AgBiNi<sub>3</sub>Pd<sub>3</sub> (space group Amm2), ferromagnetic configuration by DFT-HSE06 -> calculated band gap 0.00 eV
pyrite-type GeN<sub>2</sub>, under biaxial strain of +1% in the (001) plane, other dimensions fixed by HSEsol -> calculated band gap 3.53 eV
Ir6Pt (space group C2/m) by r²SCAN+rVV10 -> calculated band gap 0.00 eV
Mn6CoAl (space group P4/mmm) by DFT-PBEsol (remark: doubtful) -> calculated band gap 0.00 eV
Cu<sub>2</sub>S<sub>4</sub>SnZn (space group Pmc2<sub>1</sub>) by DFT-r2SCAN (remark: doubtful: the gap is so narrow that the bands may be crossed or inverted) -> calculated band gap 0.08 eV
Ga<sub>2</sub>Pt<sub>2</sub>ScSr (space group P-3m1) by DFT-HSE06 -> calculated band gap 0.00 eV
TaFeGa5 (space group P4/mmm), -1.5% biaxial strain in the (001) plane by DFT (LDA) -> calculated band gap 0.00 eV
Br<sub>5</sub>Cs<sub>2</sub>In (space group P4/mmm) by DFT-HSE06 -> calculated band gap 3.08 eV
ordered Zr<sub>0.5</sub>Ti<sub>0.5</sub>S<sub>2</sub> (space group P2/m), under biaxial strain of -1.5% in the (100) plane by M08-SO -> calculated band gap 3.23 eV
Bi8O8Te3S (space group P4/mmm) by DFT-HSE06 -> calculated band gap 0.25 eV
Sc3RuIr2Al3 (space group P-62m), -3.6% uniaxial strain along [0001] by DFT-HSE06 -> calculated band gap 0.00 eV
C<sub>6</sub>H<sub>16</sub>O<sub>14</sub> (space group P-1), under biaxial strain of -1.5% in the (001) plane, other dimensions fixed by HISS -> calculated band gap 7.80 eV
PdAu2Al4 (space group R-3m) by DFT-HSE06 -> calculated band gap 0.00 eV
Ca<sub>4</sub>SeSr<sub>2</sub>Te<sub>5</sub> (space group C2/m), +2% axial strain along [010] at fixed cross-section by DFT-HSE06 -> calculated band gap 2.38 eV
MnBr3 (space group R-3), spins ferromagnetic by optPBE-vdW -> calculated band gap 0.00 eV
C<sub>2</sub>H<sub>2</sub>Cl<sub>4</sub> (space group P2<sub>1</sub>/c) by HISS -> calculated band gap 7.78 eV
ZnInGaSe3Te (space group P1), +1.2% uniaxial strain along [100] by revM06 -> calculated band gap 3.42 eV
orthorhombic perovskite CaO<sub>3</sub>Zr, at a pressure of 4 GPa by evGW0@r²SCAN -> calculated band gap 6.14 eV
Ag9Cu (space group Pmmm) by DFT-HSE06 -> calculated band gap 0.00 eV
ordered ScTe<sub>0.5</sub>Se<sub>0.5</sub> (space group R3m), ordered, space group R3m, 55% unlike pairs by DFT-r2SCAN -> calculated band gap 0.00 eV
O₆RuScSr₂ (space group #2), on the lattice of Sr2LaRuO6 by DFT-HSE06 -> calculated band gap 2.07 eV
triclinic AlSeCl₇ (space group P1, #1) by rev-vdW-DF2 -> calculated band gap 2.72 eV
In<sub>3</sub>NdZn (space group I4mm) by DFT-HSE06 -> calculated band gap 0.00 eV
La<sub>2</sub>O<sub>7</sub>Zr<sub>2</sub> (space group C2/m), under biaxial strain of +1.5% in the (001) plane by DFT-HSE06 -> calculated band gap 5.62 eV